Simulation summary

1. BiSbSe3, sheet: WC conduction band minimum below the vacuum level 5.10 eV